First-principles data

Within phonons alone in r²SCAN, at 300 K, Pd5Cu2In2 (Cmmm) (spin-orbit: if heavy) is found to have a resistivity due to phonon scattering at 300 K, calculated with the r2SCAN functional and any correction for spin-orbit interaction of 7.53 μΩ cm and a conduction-electron mean free path at 300 K calculated with r2SCAN plus any correction for spin-orbit interaction of 23.3 nm.
Within DFT-r2SCAN, MgB2C (No. 65) is found to have a volume per atom of 9 Å³ per atom.
Within DFT-r2SCAN, Sc5Y10TlK14S30 (No. 12) is found to have a volume per atom of 25 Å³ per atom.
AlN (Pbam) was studied in a fit to the RPA's screening (on r²SCAN's bands), where its range-separation parameter μ equals 1.38 Å⁻¹.
Within DFT-r2SCAN, rhombohedral perovskite AlBiO3 is found to have a heat of formation of -2.3 eV per atom.
GaSe (P-6m2) (gap: HSE06, wavelength: 589, thickness: 500) was studied in r²SCAN with spin-orbit coupling, by independent particles and with the shift to HSE06's gap, where its polarization anisotropy of the absorption onset with spin-orbit coupling equals 1.18 eV, its absorption coefficient at 589 nm with SOC equals 1.03 per μm, its solar cell efficiency limit η_max at 500 nm absorber thickness including spin-orbit interaction equals 18.1 % and its high-frequency dielectric constant in the independent-particle approximation with spin-orbit coupling equals 7.11.
Within DFT-PBEsol, TiGe (No. 62) is found to have a shear modulus μ of 80 GPa and an elastic modulus of 202 GPa.
Rh2Fe2As2O9 (No. 55) (temperature: 300) was studied in Boltzmann equation in PET-OMat, on a structure that the potential relaxed and DFT didn't, where its mean lattice thermal conductivity κL at 300 K (BTE, machine learning potential) equals 6.23 W/(m K), its lattice thermal conductivity (LTC) along the highest-LTC direction, MLFF-based BTE, 300 K equals 8.01 W/(m K), its lattice thermal conductivity along the least conductive direction at 300 K (BTE, machine-learned potential) equals 5.07 W/(m K), its MLIP-based Boltzmann-transport lattice thermal conductivity anisotropy (highest/lowest direction) at 300 K equals 1.58, its average isotopically pure lattice thermal conductivity at 300 K (BTE, machine-learning potential) equals 6.23 W/(m K) and its average phonon broadening relative to mode frequency at 300 K from the BTE with a machine-learning force field equals 1.80 %.